Sr16Cr7RhSb8O48 (I4/m) / r²SCAN+U / total magnetic moment per atom: 0.04 Bohr magnetons per atom
ZnAlSbTe (P3m1) / HSE06+D3 / total magnetic moment per atom: 0.00 Bohr magnetons per atom
BaTbAgS3 (C2/m) / r²SCAN (remark: 4f moments left out) / total magnetic moment per atom: 0.00 Bohr magnetons per atom
Mn4RhS8 (C2/m) / r²SCAN / total magnetic moment per atom: 0.00 Bohr magnetons per atom
normal spinel magnesium orthostannate (Fd-3m) / r²SCAN+U / total magnetic moment per atom: 0.00 Bohr magnetons per atom
ZrW2O8 (C2/m) / optB86b-vdW / total magnetic moment per atom: 0.00 Bohr magnetons per atom
Bi16SiO19(SO3)7 (P1) / HSE / total magnetic moment per atom: 0.00 Bohr magnetons per atom
gamma-germanium telluride (Pnma) / HSE06+D3 / total magnetic moment per atom: 0.00 Bohr magnetons per atom
Sr2ZnAl (R3m) / r²SCAN / total magnetic moment per atom: 0.00 Bohr magnetons per atom
Te2O3F2 (P-1) / HSE06+D3 / total magnetic moment per atom: 0.00 Bohr magnetons per atom
Cd3Zn12MnSe16 (I-43m) / r²SCAN (remark: the magnetic order is undecided) / total magnetic moment per atom: 0.16 Bohr magnetons per atom
Ag2HgGeSe4 (I-42m) / r²SCAN / total magnetic moment per atom: 0.00 Bohr magnetons per atom
Nb3V (Fm-3m) / r²SCAN / total magnetic moment per atom: 0.00 Bohr magnetons per atom
SrHf7O15 (P-1) / r²SCAN / total magnetic moment per atom: 0.00 Bohr magnetons per atom
PbSi53 (F-43m) / HSE / total magnetic moment per atom: 0.00 Bohr magnetons per atom
Cu2Zn (P-3m1) / r²SCAN / total magnetic moment per atom: 0.00 Bohr magnetons per atom
NaMn2O4 (P-1) / r²SCAN+U / total magnetic moment per atom: 0.00 Bohr magnetons per atom
In3Te4 (R-3m) / optB88-vdW / total magnetic moment per atom: 0.00 Bohr magnetons per atom
Ca16IrSi7O32 (Cm) / r²SCAN / total magnetic moment per atom: 0.05 Bohr magnetons per atom
lithium aluminate (LiAlO2) (I-42d) / HSE / total magnetic moment per atom: 0.00 Bohr magnetons per atom
Cu3Au-type Pt3Sn / LDA / total magnetic moment per atom: 0.00 Bohr magnetons per atom
α-PbO2 (Pbcn) / r²SCAN+rVV10 / total magnetic moment per atom: 0.00 Bohr magnetons per atom
Hf4CoAg (P4/mmm) / r²SCAN (remark: the magnetic order is undecided) / total magnetic moment per atom: 0.00 Bohr magnetons per atom
ZrHg2 (I4/mmm) / r²SCAN / total magnetic moment per atom: 0.00 Bohr magnetons per atom
Ce2Ni5B4 (C2/m) / r²SCAN / total magnetic moment per atom: 0.00 Bohr magnetons per atom
CsErZnTe3 (Cmcm) / r²SCAN (remark: 4f moments left out) / total magnetic moment per atom: 0.00 Bohr magnetons per atom
Bi10Se3 (R-3m) / HSE06+D3 / total magnetic moment per atom: 0.00 Bohr magnetons per atom
EuMn2B6 (Immm) / r²SCAN / total magnetic moment per atom: 0.00 Bohr magnetons per atom
YZrPd6 (P4/mmm) / r²SCAN / total magnetic moment per atom: 0.00 Bohr magnetons per atom
bcc calcium / r²SCAN+rVV10 / total magnetic moment per atom: 0.00 Bohr magnetons per atom
Ag16Cd7ZrSi8O32 (P1) / r²SCAN / total magnetic moment per atom: 0.00 Bohr magnetons per atom
KLa5Se8 (I-4) / r²SCAN+rVV10 / total magnetic moment per atom: 0.00 Bohr magnetons per atom